{"formula": "clean (0001) surface of cobalt", "case": "MoCl5 adsorbed on a full inhibitor layer of acetic acid (bound by AcOH → C2H3O2* + ½ H2; 6.8 per nm²), 1.47 nm² cell, gas at 10 Pa", "xc": "transition-state theory on r²SCAN+rVV10", "remark": "not checked against measurements; each molecule is taken to wait as the bound ion; the adsorbed precursor is ionized, so this holds only at about one per cell; with estimated vibrations", "log10 of the equilibrium fractional coverage by the intact molecule, ignoring reactions (400 °C)": -0.6}
{"formula": "Zr(NMe2)4 adsorbed on α-cristobalite SiO2(101) with 4.9 single silanols per nm²", "case": "coverage 0.61 per nm², intact", "xc": "r²SCAN+rVV10", "remark": "at best metastable, as a reacted form is lower in r2SCAN+rVV10", "deformation energy of the surface [eV]": 0.33, "deformation energy of the adsorbate [eV]": 0.20, "interaction energy of the deformed adsorbate and surface [eV]": -1.74, "nonlocal dispersion term of the adsorption energy [eV]": -0.51}
{"formula": "monoclinic HfO2", "sg": "#14", "case": "H–Al defect pair (H_{i}–Al_{Hf}), net spin 1 μB at charge -1 and 0 μB at charge -2, in a metastable form at charge -2", "xc": "DD-r²SCAN", "remark": "one charge is never the lowest (negative U); a lower electronic state was found; depends on the cell's size; the host also self-traps holes; such values missed their lab check", "vertical emission energy if radiative (hole capture at charge -2) [eV]": 5.43}
{"formula": "gaseous CuCl(CNMe)⁺", "case": "doublet, cation of: chloro(methyl isocyanide)copper", "xc": "ωB97X-D3(BJ)", "Cu-Cl distance [Å]": 2.057, "Cu-C distance (center to ligand) [Å]": 1.935, "C-Cu-Cl angle [degrees]": 158}
{"formula": "Ta2N", "sg": "P-31m", "case": "interstitial H, another low site, H next to 6 Ta and 2 N, 2.14 Å from the nearest ideal Ta site", "xc": "r²SCAN", "vibrational energy ħω of H in the fixed host (lowest of three modes) [meV]": 65, "vibrational energy ħω of H in the fixed host (middle of three modes) [meV]": 66, "vibrational energy ħω of H in the fixed host (highest of three modes) [meV]": 142}
{"formula": "an isolated pair of neutral K and Nb atoms", "case": "lowest electronic state found, relative to the separate atoms", "xc": "scalar-relativistic ωB97M-V", "remark": "not checked against measurements", "interaction energy (0.25 Å apart) [eV]": 8367.4, "interaction energy (0.3 Å apart) [eV]": 5522.8, "interaction energy (0.35 Å apart) [eV]": 3851.7, "interaction energy (0.4 Å apart) [eV]": 2674.6, "interaction energy (0.45 Å apart) [eV]": 1906.1, "interaction energy (0.5 Å apart) [eV]": 1403.6}
{"formula": "protolytic elimination of HCl from SiCl4 + CH3OH to form SiCl3OCH3 in the gas phase", "xc": "ωB97X-D3(BJ)", "Si-Cl distance (reacting bond in the first reactant) [Å]": 2.02, "Si-Cl Mayer bond order (reacting bond in the first reactant)": 1.25, "Hirshfeld charge on the Si in the first reactant [e]": 0.34, "H-O distance (reacting bond in the second reactant) [Å]": 0.96, "H-O Mayer bond order (reacting bond in the second reactant)": 0.98}
{"formula": "HfO2/SiO2/Si(110)", "case": "Si dangling bond (backed by three Si, a centre of the Pb family) (charge -1; 0.6 Å into the Si from the Si/SiO2 interface at the channel's lower face; nearest its centre are Si at 0.0 Å, Si at 2.3 Å and Si at 2.3 Å) in a stack", "xc": "PBEsol on HSE06 geometries", "remark": "atoms' shifts narrowly missed their lab check; one small model of the interface", "initial-state Si 2p binding-energy shift caused by the defect (one atom 3.4 Å from the defect's centre) [eV]": -0.29, "initial-state O 1s binding-energy shift caused by the defect (one atom 3.6 Å from the defect's centre) [eV]": -0.23, "initial-state Si 2p binding-energy shift caused by the defect (one atom 3.6 Å from the defect's centre) [eV]": -0.32, "initial-state Si 2p binding-energy shift caused by the defect (mean over 2 atoms 3.7 Å from the defect's centre) [eV]": -0.31, "initial-state O 1s binding-energy shift caused by the defect (one atom 3.7 Å from the defect's centre) [eV]": -0.28, "initial-state O 1s binding-energy shift caused by the defect (one atom 3.8 Å from the defect's centre) [eV]": -0.29}